Formula & Symmetry & Theory & Volume [A^3/atom] \\
\hline
GaZnCu2La & #119 & r2SCAN & 18.2 \\